{"formula": "4H-silicon carbide", "case": "S_C-S_C, 4H polytype, charge +1, spin 1/2, on the hexagonal site of C and the quasi-cubic site of C, about Cs symmetry, nucleus: Si with 3 C at 1.84 to 1.86 Å and 1 S at 2.29 Å, with the most spin", "xc": "DD-PBE0 on HSE06 geometries", "atomic spin population (Voronoi partitioning) [electrons]": 0.234}